DFT results

| formula | symmetry | system | theory | electron affinity χ [eV] |
|---|---|---|---|---|
| Tl$_{2}$ZnF$_{4}$ | I4/mmm | (100) surface, 6.2 Å thick film | HISS | 2.72 |